First-principles data

* Li6NAs (P-6m2): PBEsol lattice constant a 4.015 Å, lattice constant c 7.017 Å, density 2.213 g/cm³, mean distance to the nearest neighbour 2.194 Å